DFT results

crystal; case; functional; remark; closest titanium–tellurium distance, charge state +3 [Å]; closest titanium–tellurium distance, charge state +2 [Å]
rhombohedral Bi2Te3; titanium in an interstitial position (Ti_i); DD-RSH-CAM; this charge state isn't settled; 2.84; 2.91